Calculations on a Ga atom (bonded to 4 O at 1.80 to 1.95 Å) in low-density amorphous InGaZnO<sub>4</sub> (5.53 g/cm³) (quenched structure 1, no defects) with r²SCAN (remark: such values missed their lab check; a learned potential made the glass) yield a ⁷¹Ga NMR quadrupolar coupling parameter C_Q of 25.3 MHz and an asymmetry η<sub>Q</sub> of the quadrupole coupling tensor of 0.62.